Simulation summary

Formula, Symmetry, System, Method, Strain energy per atom [meV per atom], Half-trace of the in-plane stress tensor (compression negative) [GPa]
Na2MnCoAs2, P-4m2, -0.8% biaxial strain in the (110) plane, MACE-MPA-0 (machine-learned potential), 0.519, -0.584